[HSE06 hybrid DFT] MgV4O8 (Cm): computed smallest direct gap = 1.64 eV
[HSE06 hybrid DFT] monoclinic Sr2Ni3F10 (C2/m, no. 12): computed smallest direct gap = 6.27 eV
[HSE06 hybrid DFT] triclinic C26H20Eu2N4O18 (P-1, no. 2): computed smallest direct gap = 2.81 eV
[HSE06 hybrid DFT] orthorhombic La4Ti5O2S12 (Amm2, no. 38): computed smallest direct gap = 1.19 eV
[HSE06 hybrid DFT] Hg3MnBr8 (R-3m): computed smallest direct gap = 2.58 eV, computed band gap including spin-orbit coupling = 2.55 eV
[HSE06 hybrid DFT] cubic Rb3SeF (Pm-3m, no. 221): computed smallest direct gap = 3.03 eV, computed band gap including spin-orbit coupling = 2.91 eV, computed Eg^dir (with SOC) = 2.91 eV
[r2SCAN meta-GGA] monoclinic Ca2TmTaO6 (P21/c, no. 14) (remark: 4f levels left out): computed smallest direct gap = 4.68 eV, computed band gap including spin-orbit coupling = 4.58 eV, computed Eg^dir (with SOC) = 4.58 eV
[r²SCAN+U] monoclinic Ca2FeSbO6 (P21/m, no. 11): computed smallest direct gap = 2.66 eV, computed band gap including spin-orbit coupling = 2.66 eV
[HSE06 hybrid DFT] monoclinic PaVO4F (C2/m, no. 12): computed smallest direct gap = 2.54 eV, computed band gap including spin-orbit coupling = 2.44 eV
[HSE06 hybrid DFT] monoclinic Tl2Cu2SnBr6 (C2/m, no. 12): computed smallest direct gap = 2.56 eV, computed band gap including spin-orbit coupling = 2.41 eV, computed Eg^dir (with SOC) = 2.50 eV
[HSE06 hybrid DFT] trigonal Rb3Li2NpCl9 (P-3m1, no. 164): computed smallest direct gap = 3.08 eV
[HSE06 hybrid DFT] rhombohedral LaAlF6 (R-3m, no. 166): computed smallest direct gap = 8.75 eV, computed band gap including spin-orbit coupling = 8.65 eV
[GW (G0W0@r²SCAN)] tetragonal Sr2CaBiN (P4/mmm, no. 123): computed smallest direct gap = 0.88 eV, quasiparticle weight at the valence band maximum = 0.72, quasiparticle residue at the bottom of the conduction band = 0.76, computed band gap including spin-orbit coupling = 0.57 eV, computed Eg^dir (with SOC) = 0.57 eV
[HSE06 hybrid DFT] monoclinic KTl5Br6 (C2/m, no. 12): computed smallest direct gap = 3.20 eV, computed band gap including spin-orbit coupling = 2.93 eV, computed Eg^dir (with SOC) = 2.94 eV
[HSE06 hybrid DFT] GdTa3O9 (Pnma): computed smallest direct gap = 4.32 eV, computed band gap including spin-orbit coupling = 4.28 eV
[HSE06 hybrid DFT] monoclinic C10H10CuN4O6 (P21/c, no. 14): computed smallest direct gap = 3.75 eV